DFT results

tetragonal ordered Ta$_{1.5}$Nb$_{0.5}$WRe$_{2}$ (116) in I4/mmm by DFT (r2SCAN) → work function 4.46 eV
orthorhombic Hf$_{3}$GeSi$_{5}$ (001) in Cmcm by DFT (r2SCAN) → work function 4.30 eV
trigonal Ru$_{8}$Cu (0001) in P-3m1 by DFT (r2SCAN) → work function 4.55 eV
Sr2CaNiCu2 in Cmcm, (041) surface, no spin by DFT (r2SCAN) → work function 2.54 eV
orthorhombic Y$_{2}$IrGe$_{6}$ (110) in Cmce by DFT (r2SCAN) → work function 4.01 eV
Zr2As in P4/nmm, (100) surface by r²SCAN+rVV10 → work function 3.65 eV
TaCoPtZn in F-43m, (110) surface by DFT (r2SCAN) → work function 4.76 eV
Ti6Ru7Al in R-3, (10-10) surface by DFT (r2SCAN) → work function 4.22 eV
orthorhombic TaNiB$_{2}$ (111) in Cmcm by DFT (r2SCAN) → work function 4.65 eV
cubic Pd$_{6}$Zn$_{2}$B (311) in Fm-3m by DFT (r2SCAN) → work function 4.71 eV
Nb4Pb2C3 in P-3m1, (0001) surface by r²SCAN+rVV10 → work function 4.61 eV
rhombohedral Pr$_{3}$Si$_{2}$ (0001) in R-3 by DFT (PBEsol) → work function 2.69 eV